Computed values

DFT-r2SCAN run on triclinic AgCuGeS3 (P1) finished: V/N = 20 Å³ per atom
N12 run on rhombohedral Ca4Pt3 (R-3m), neutral vacant calcium site (5-fold site), supercell size: 28 atoms finished: density of states within about 0.4 eV of the Fermi energy = 0.333 states/eV per atom
DFT (LDA) run on cubic Li2SiZn (F-43m), (110) surface, 4.2 Å thick layer finished: computed energy band gap = 0.0 eV
DFT-HSE06 run on tetragonal AsTa3 (I-4), (110) surface, 14.5 Å thick layer finished: electron work function = 3.7 eV